{"formula": "VW", "sg": "Pm3̄m", "case": "1:1 superlattice", "xc": "DFT (PBEsol)", "cell volume per atom [A^3/atom]": 14}
{"formula": "VNbAsP", "sg": "Imm2", "xc": "DFT (PBE)", "electronic density of states near the Fermi level (within about 0.4 eV) [states/eV per atom]": 0.419}
{"formula": "WS2", "case": "sheet, two layers, parallel, S over S", "xc": "SCAN", "EA [eV]": 3.9}
{"formula": "ordered In₀.₇₅Ga₀.₂₅Te₀.₅S₀.₅", "sg": "P3m1", "xc": "PET-OMat-S+D3(BJ) (machine-learned potential)", "E_f [eV per atom]": -0.4}
{"formula": "3R-MoSSe", "sg": "R3m", "xc": "r2SCAN+rVV10", "harmonic mean of the directional hole effective masses [m_0]": 0.817, "G_VRH [GPa]": 36.11, "isotropic Young's modulus in the Voigt–Reuss–Hill (VRH) scheme [GPa]": 88.59, "stiffness matrix element C11 [GPa]": 208.3, "stiffness matrix element C12 [GPa]": 53.57, "stiffness matrix element C13 [GPa]": 14.02}
{"formula": "CrPCl", "case": "sheet, two layers, parallel, P over Cl", "xc": "rev-vdW-DF2", "lattice parameter a [Å]": 3.465, "mean nearest-neighbour distance [Å]": 2.352, "z_max − z_min of the atomic positions [Å]": 8.511, "center-to-center interlayer distance [Å]": 5.900}
{"formula": "HfCoNi", "sg": "Imma", "case": "1:1 superlattice", "xc": "PET-OMat-S (machine-learned potential)", "cell volume per atom [A^3/atom]": 14}
{"formula": "NbS₂", "case": "atomically thin sheet, bilayer, one layer rotated by 180°, S directly above Nb", "xc": "PBE+D3(BJ)", "electron work function [eV]": 5.3}